{"formula": "amorphous Si3N4 with 4.3 NH2 and 4.3 NH per 100 Å² of surface", "case": "reaction MoF6 → MoF5* + F* at a full inhibitor layer of acetic acid (bound by AcOH + NH2* → C2H3O2* + NH3; 4.3 per nm²), cell footprint 1.16 nm², gas pressure set to 10 Pa", "xc": "transition-state theory on optB88-vdW//r²SCAN+rVV10", "remark": "not checked against measurements; from a constrained structure, not a true saddle; its edge-sharing tetrahedra may be unusually reactive; one patch of a glass that a learned potential made; the slab has a lower form; with estimated vibrations", "Ea(from adsorbed state, 400 °C) in the Arrhenius rate law [eV]": 0.55, "log k (base 10, k in s⁻¹) for the surface reaction from the adsorbed state at 400 °C": 6.9, "log10 of the rate constant of the reverse reaction in s⁻¹ at 400 °C": 6.1, "log10(forward TOF / s⁻¹) at 400 °C, without the back reaction": -0.1}
{"formula": "amorphous HfO2 surface with an OH density of 6.7 nm⁻²", "case": "reaction O-H* + HfCp(NMe2)3 → O-Hf(C5H5)(NMe2)2* + HNMe2 (HfCp(NMe2)3 = (cyclopentadienyl)tris(dimethylamido)hafnium) at a full inhibitor layer of methanesulfonic acid (bound by MeSO3H + OH* → CH3SO3* + H2O; 4.2 per nm²), less one molecule per cell,, cell footprint 1.19 nm², gas pressure set to 10 Pa", "xc": "transition-state theory on rev-vdW-DF2//r²SCAN+rVV10", "remark": "not checked against measurements; a spectator ligand has slipped on or left its metal; an unconfirmed saddle; one patch of a glass that a learned potential made; the reference layer relaxed to a lower form; with estimated vibrations", "Ea(from adsorbed state, 250 °C) in the Arrhenius rate law [eV]": 1.50, "log k (base 10, k in s⁻¹) for the surface reaction from the adsorbed state at 250 °C": -6.4, "decadic logarithm of the reaction probability per incident molecule at 250 °C": -20.9}
{"formula": "amorphous SiO2 with 4.1 OH per nm²", "case": "reaction O-H* + Ru(acac)3 → O-Ru(acac)2* + Hacac (Ru(acac)3 = tris(acetylacetonato)ruthenium) at a full inhibitor layer of (dimethylamino)trimethylsilane (bound by SiMe3(NMe2) + H* → SiC3H9* + C2H7N; 2.8 per nm²), less one molecule per cell,, 1.45 nm² cell, gas at 10 Pa", "xc": "transition-state theory on HSE06-D3(BJ)//r²SCAN+rVV10", "remark": "not checked against measurements; crowded by its periodic images; from a constrained structure, not a true saddle; one patch of a glass that a learned potential made; the slab has a lower form; the top may be a constrained point on the way into the layer; with estimated vibrations", "Ea(from adsorbed state, 250 °C) in the Arrhenius rate law [eV]": 2.07, "log k (base 10, k in s⁻¹) for the surface reaction from the adsorbed state at 250 °C": -9.4}
{"formula": "clean TiN(100)", "case": "reaction Mo(PhEt)2 → C16H19Mo* + H* (by C-H scission, on the surface's metal atoms; Mo(PhEt)2 = bis(ethylbenzene)molybdenum) at a full inhibitor layer of butylphosphonic acid (bound by BuPO3H2 → PC4H10O3* + ½ H2; 5.6 per nm²), cell footprint 1.78 nm², gas pressure set to 10 Pa", "xc": "transition-state theory on optB88-vdW//r²SCAN+rVV10", "remark": "not checked against measurements; a surface atom is drawn up, over an unknown barrier; from a constrained structure, not a true saddle; its electronic state is in doubt; with estimated vibrations", "Ea(from adsorbed state, 250 °C) in the Arrhenius rate law [eV]": 8.45, "log k (base 10, k in s⁻¹) for the surface reaction from the adsorbed state at 250 °C": -68.6, "decadic logarithm of the reaction probability per incident molecule at 250 °C": -81.1}
{"formula": "amorphous Al2O3 with 7.2 OH per nm²", "case": "reaction [C2H3O2]* + Mo(MeCp)(CO)2(NO) → [C2H3O2]Mo(MeCp)(CO)(NO)* + CO (Mo(MeCp)(CO)2(NO) = dicarbonyl(methylcyclopentadienyl)(nitrosyl)molybdenum) at a full inhibitor layer of acetic acid (bound by AcOH + OH* → C2H3O2* + H2O; 5.4 per nm²), less one molecule per cell,, 1.11 nm² cell, gas at 10 Pa", "xc": "transition-state theory on rev-vdW-DF2//r²SCAN+rVV10", "remark": "not checked against measurements; an unconfirmed saddle; one patch of a glass that a learned potential made; the reference layer relaxed to a lower form; the slab has a lower form; with estimated vibrations", "Ea(from adsorbed state, 250 °C) in the Arrhenius rate law [eV]": 1.85, "log k (base 10, k in s⁻¹) for the surface reaction from the adsorbed state at 250 °C": -4.9, "log10 of the rate constant of the reverse reaction in s⁻¹ at 250 °C": 7.6, "decadic logarithm of the reaction probability per incident molecule at 250 °C": -16.4}
{"formula": "Ru (0001), bare", "case": "reaction [C6H4N3]H* + Hf(NMe2)4 → [C6H4N3]Hf(NMe2)3* + HNMe2 (Hf(NMe2)4 = tetrakis(dimethylamido)hafnium) at a full inhibitor layer of benzotriazole (bound by benzotriazole → C6H5N3*; 1.9 per nm²), cell footprint 1.57 nm², gas pressure set to 10 Pa", "xc": "transition-state theory on r²SCAN+rVV10", "remark": "not checked against measurements; a higher saddle may lie on the way; with estimated vibrations", "Ea(from adsorbed state, 250 °C) in the Arrhenius rate law [eV]": 0.46, "lg(A/s⁻¹) for the forward reaction of the adsorbed reactant, T = 250 °C": 13.1, "log k (base 10, k in s⁻¹) for the surface reaction from the adsorbed state at 250 °C": 8.7, "log10 of the rate constant of the reverse reaction in s⁻¹ at 250 °C": 6.7, "decadic logarithm of the reaction probability per incident molecule at 250 °C": -0.7}
{"formula": "bare W(110)", "case": "reaction Mo(NtBu)2(NMe2)2 → Mo(NtBu)2(NMe2)* + NMe2* (Mo(NtBu)2(NMe2)2 = bis(tert-butylimido)bis(dimethylamido)molybdenum) at a full inhibitor layer of bis(dimethylamino)dimethylsilane (bound by SiMe2(NMe2)2 → SiC4H12N* + C2H6N*; 1.3 per nm²), 1.48 nm² cell, gas at 10 Pa", "xc": "transition-state theory on r²SCAN+rVV10", "remark": "not checked against measurements; the inhibitors move aside, over an unknown barrier; with estimated vibrations", "Ea(from adsorbed state, 250 °C) in the Arrhenius rate law [eV]": 3.05, "lg(A/s⁻¹) for the forward reaction of the adsorbed reactant, T = 250 °C": 9.3, "log k (base 10, k in s⁻¹) for the surface reaction from the adsorbed state at 250 °C": -20.1, "decadic logarithm of the reaction probability per incident molecule at 250 °C": -33.4}
{"formula": "Cu (111), bare", "case": "reaction Hf(OtBu)4 → C16H35HfO4* + H* (by C-H scission; Hf(OtBu)4 = tetrakis(tert-butoxo)hafnium) at a full inhibitor layer of butanethiol (bound by BuSH → C4H9S* + ½ H2; 6.1 per nm²), less one molecule per cell,, cell footprint 1.48 nm², gas pressure set to 10 Pa", "xc": "transition-state theory on r²SCAN+rVV10", "remark": "not checked against measurements; a surface atom is drawn up, over an unknown barrier; an unconfirmed saddle; with estimated vibrations", "Ea(from adsorbed state, 250 °C) in the Arrhenius rate law [eV]": 2.46, "lg(A/s⁻¹) for the forward reaction of the adsorbed reactant, T = 250 °C": 11.6, "log k (base 10, k in s⁻¹) for the surface reaction from the adsorbed state at 250 °C": -12.1, "log10 of the rate constant of the reverse reaction in s⁻¹ at 250 °C": 7.1, "decadic logarithm of the reaction probability per incident molecule at 250 °C": -25.6}
{"formula": "bare Mo(110)", "case": "reaction Hf(NMe2)4 → C8H23HfN4* + H* (by C-H scission; Hf(NMe2)4 = tetrakis(dimethylamido)hafnium) at a full inhibitor layer of butanal (bound by butanal → C4H7O* + ½ H2; 5.9 per nm²), less one molecule per cell,, 1.54 nm² cell, gas at 10 Pa", "xc": "transition-state theory on optB88-vdW//r²SCAN+rVV10", "remark": "not checked against measurements; with estimated vibrations", "Ea(from adsorbed state, 250 °C) in the Arrhenius rate law [eV]": 2.00, "log k (base 10, k in s⁻¹) for the surface reaction from the adsorbed state at 250 °C": -10.2, "decadic logarithm of the reaction probability per incident molecule at 250 °C": -21.3}